Simulation summary

r²SCAN+rVV10 run on pristine tantalum (110) substrate, surface Ta atom (bonded to 10 Ta, and to O of the adsorbate; level with the adsorbate-free surface's top heavy atom; one of 4 alike) beside intact adsorbed Mo(CO)6, adsorbate coverage of 0.81 per nm² finished: shortest Ta-Ta bond distance = 2.79 Å, Ta-Ta bond length (max) = 3.38 Å, Ta(surface)-O(adsorbate) bond distance = 2.23 Å